First-principles data

Formula & Space group & Case & Theory & Result \\
\hline
Ta2FeCoSnSb & R3m & temperature: 300 & Boltzmann equation in the hybrid HSE06 & average κL at 300 K (HSE06, BTE) 24.21 W/m·K; lattice thermal conductivity along the least conductive direction at 300 K (BTE, HSE06) 24.06 W/m·K; ratio of largest to smallest principal lattice thermal conductivity at 300 K from the phonon Boltzmann equation at the HSE06 level 1.01; average phonon linewidth as a percentage of frequency at 300 K from a BTE calculation at the HSE06 level 0.44 %; coherence (tunnelling) conductivity normalised to total κL at 300 K (HSE06 + BTE) 0.50 % \\
Mg7K7H8F13 & P-4m2 & carriers: holes & HSE06 with spin-orbit coupling where it matters, at 300 K & valence-band DOS effective mass md* from HSE06 1.14 m₀ \\
CrLu2O6 & P42/nnm & - & HSE & calculated direct gap Eg^dir 3.70 eV \\
Ta2VSi6 & C222 & - & revTPSS & atomic volume 13.7 A^3/atom \\
Al2Ga2Au3CuTe8 & P2 & - & r²SCAN & D_calc 6.62 g/cm3; energy above the lowest-energy combination of other phases 31 meV/atom; E_coh per atom 3.14 eV/atom \\
Al3CrO6 & R3 & - & r²SCAN+U & maximum local magnetic moment 2.42 μ_B; μ0M 0.00 T; lowest energy among non-FM spin configurations, referenced to FM -2 meV per magnetic atom \\
AgO2 & P-3m1 & - & r²SCAN+rVV10 & shear elastic modulus 36 GPa; elastic modulus (E) 95 GPa \\
Ba2AlTaO6 (barium aluminum tantalate) & Fm-3m & - & r²SCAN & B0 178 GPa \\
antifluorite Be2B & Fm-3m & spin-orbit: if heavy & linear response in r²SCAN & electron-phonon interaction constant λ 0.59 \\
ScMnNi2 & P4/mmm & - & r²SCAN & D_calc 6.53 g/cm3; energy above the lowest-energy combination of other phases 56 meV/atom; E_coh per atom 4.48 eV/atom; DOS at the Fermi level 0.58 per eV per atom \\
Nb3Si2 & P4/mbm & - & r²SCAN & D_calc 7.01 g/cm3; energy above the lowest-energy combination of other phases 16 meV/atom; E_coh per atom 6.43 eV/atom; DOS at the Fermi level 0.66 per eV per atom \\
FeSbO3 & Cmc21 & - & r²SCAN+U & heat of formation -1.52 eV/atom \\
KNbO2 & P-6m2 & - & r²SCAN & magnetic moment 0.00 μB/atom \\
Hf2N2Te & Immm & - & r²SCAN & heat of formation -1.64 eV/atom \\
Be3Li4B3 & Im-3m & - & r²SCAN & atomic volume 9.4 A^3/atom \\
Cd4OS3(210) slab & Pmn21 & - & r²SCAN & γ_surf 0.48 J/m^2 \\
Sc8Co7Rh & Pm-3m & - & r²SCAN & D_calc 5.81 g/cm3; energy above the lowest-energy combination of other phases 2 meV/atom; E_coh per atom 4.81 eV/atom; DOS at the Fermi level 0.26 per eV per atom \\
FeTlOF2(110) slab & P4/mmm & - & r²SCAN+U & γ_surf 0.40 J/m^2 \\
Sr(ClO3)2 (strontium chlorate) & P21 & - & HSE & calculated direct gap Eg^dir 6.54 eV \\
trirutile zinc antimonate & - & temperature: 300 & Boltzmann equation in PET-MAD, on a structure that the potential relaxed and DFT didn't & relative coherence contribution to the lattice thermal conductivity at 300 K (BTE, machine-learned potential) 2.12 %; four-phonon scattering rate normalized to the total rate for heat-carrying phonons at 300 K (BTE with MLP force constants) 7.1 %; cutoff MFP giving half of the total lattice thermal conductivity at 300 K by the BTE with a machine-learned force field 53.5 nm; 300 K lattice thermal conductivity (LTC) along a from the Peierls–Boltzmann equation using a machine-learned potential 17.93 W/m·K; lattice contribution to the thermal conductivity along b at 300 K (Boltzmann transport, ML interatomic potential) 17.93 W/m·K; lattice contribution to the c-axis thermal conductivity at 300 K from Boltzmann transport theory with a machine learning potential (MLP) 17.63 W/m·K \\
MoTlKO4 & C2/m & gap: G0W0 & the Bethe-Salpeter equation (on r²SCAN's bands, from G0W0's gap) & calculated excitation energy of the lowest bright exciton (using the G0W0 quasiparticle gap) 4.80 eV \\
GaInTe3Se2 & Cm & temperature: 300, bands: hse06, carriers: electrons, doping: 19 & AMSET without the carriers' screening of phonons (r²SCAN's bands fitted to HSE06's, with spin-orbit coupling) & electron mobility at 300 K (AMSET) 65 cm² V⁻¹ s⁻¹; AMSET electron mobility along the second-best axis at 300 K 57 cm² V⁻¹ s⁻¹; relative contribution of polar optical phonons to electron scattering in the pure crystal at 300 K 95 %; Fröhlich scattering rate for electrons in the pristine material at 300 K 78.3 per ps; electron mobility at n = 10¹⁹ cm⁻³ and 300 K (AMSET) 55 cm² V⁻¹ s⁻¹; electrical conductivity at an electron concentration of 10¹⁹ cm⁻³ and 300 K (AMSET) 88 S/cm \\
BeTi3B5 & Amm2 & temperature: 300 & PET-OMAD, anharmonic (SCPH), static frequency at 300 K, on a structure that the potential relaxed and DFT didn't & static frequency of the lowest-lying zone-centre optic mode at 300 K by SCPH with a machine-learning interatomic potential 249 1/cm \\
GaKSb4 & Pnma & - & HSE & calculated band-gap energy 0.76 eV \\